Simulation summary

r2SCAN+rVV10//rev-vdW-DF2 predicts that the reaction Ru(Cp)* → Ru(cyclo[CCHCHCHCH])* + H* on Ru(0001) precovered with 3.9 N per nm² (cell cross-section 1.02 nm^2) (remark: the same calculation in rev-vdW-DF2 missed its lab check on clean surfaces' barriers; the layer rearranges into a higher form than its reference, and a lower one may exist; the search may have missed a lower arrangement of the layer; it binds differently on the clean surface) has an energy of the transition state less that on the clean surface, both relative to the gas of 0.27 eV.
rev-vdW-DF2 gives the reaction MoO2(acac)2* → MoO(acac)2* + O* on Mo(110) precovered with 3.4 C2H5 per nm² (1.75 nm² cell, acac: acetylacetonate) (remark: this method missed its lab check on clean surfaces' barriers; it binds differently on the clean surface) an energy of the transition state less that on the clean surface, both relative to the gas of 1.46 eV.
r2SCAN+rVV10//rev-vdW-DF2 gives the reaction Rh(cod)(Cp)* + O* → Rh(cyclo[CCHCHCHCH])(cod)* + OH* on Rh(111) precovered with 5.1 O per nm² (1.57 nm² cell, cod: 1,5-cyclooctadiene) (remark: the same calculation in rev-vdW-DF2 missed its lab check on clean surfaces' barriers; the barrier may be too high, as the path starts above the reactants' lowest state; a lower path, on which other bonds change too, may exist; the slab's lower magnetic state isn't used; the clean surface's cell may differ in width) an energy of the transition state less that on the clean surface, both relative to the gas of 0.86 eV.
rev-vdW-DF2 gives the reaction Al(Me-amd)* → Al* + Me-amd* on Al-terminated θ-CuAl2(001) precovered with 10.9 Al per nm² (1.46 nm² cell, Me-amd: N,N'-dimethylacetamidinate) (remark: this method missed its lab check on clean surfaces' barriers; the saddle has no imaginary mode on a rigid slab; the surface itself rearranges) an energy of the transition state less that on the clean surface, both relative to the gas of -0.04 eV.